SrMnCl4 (P2/m), 120° magnetic spiral by hybrid DFT (HSE06) => net magnetization 0.00 μ_B/atom